[optB88-vdW//r2SCAN+rVV10] clean TiN (100) facet, Mo(CO)6 adsorbed on a full inhibitor layer of 1-octanethiol (bound by OctSH → C8H17S* + ½ H2; 5.6 per nm²), less one molecule per cell,, cell footprint 1.78 nm² (remark: not checked against measurements; its electronic state is in doubt; the reference layer relaxed to a lower form): molecular adsorption energy (negative if bound) = -0.65 eV
[optB88-vdW//r2SCAN+rVV10] bare W(110), HfCl4 adsorbed on a full inhibitor layer of 1,2-ethanedithiol (bound by ethanedithiol → C2H5S2* + ½ H2; 3.4 per nm²), less one molecule per cell,, 1.48 nm² cell (remark: not checked against measurements): molecular adsorption energy (negative if bound) = -2.30 eV